Task: estimate the WC result for MgZn2Hg3Se4Te2 in Cm (remark: doubtful: it includes the strain energy of another functional's geometry).
Answer: alloy formation enthalpy from the P31m parent compounds MgZn₅Se₄Te₂ and MgHg₅Se₄Te₂ 0.055 meV/atom

Task: estimate the OFR2 result for NiPtSb₂ in P3̄m1.
Answer: average DOS within approximately ±0.4 eV of the Fermi level 0.521 states/eV per atom

Q: What does SevenNet-0 (machine-learned potential) give for GdKO2 in R-3m?
A: The lowest zone-centre optic mode frequency (negative when imaginary) is -96.54 cm^-1.

Task: estimate the PBEsol+DMFT result for Pd₄Au₃Al in I4/mmm.
Answer: maximum long-time d-shell magnetic moment in the paramagnetic phase 0.019 Bohr magnetons, largest equal-time local magnetic moment of any d shell 0.656 Bohr magnetons and m*/m_band 1.020

Q: What does DFT-r2SCAN give for Rh4Ni in I4/m (at 5 GPa)?
A: The lattice parameter a is 5.891 angstrom, the c is 3.719 angstrom, the volumetric mass density is 12.10 g/cm3, the nearest-neighbor distance averaged over all atoms is 2.616 angstrom, the shortest center-to-vertex distance in the Ni coordination polyhedron is 2.626 angstrom and the longest Ni bond length in the first coordination shell is 2.631 angstrom.

Task: estimate the DFT-r2SCAN result for wolframite nickel tungstate (+3% biaxial strain parallel to (100)) (remark: not the ground state).
Answer: magnetic moment 0.33 μ_B/atom

Q: What does SevenNet-0 (machine-learned potential) give for Ca₂Y₄SO₇ in R3m (remark: without LO-TO splitting)?
A: The highest Γ-point phonon frequency is 496 cm^-1.

Task: estimate the DFT-HSE06 result for Sc₅InN₆ in P2/m.
Answer: calculated VBM–CBM gap 1.57 eV